Simulation summary

* LaYN2 in P4/mmm: MS-B86bl E_mix (ref. LaN and YN, both Fm-3m) 82.01 meV/atom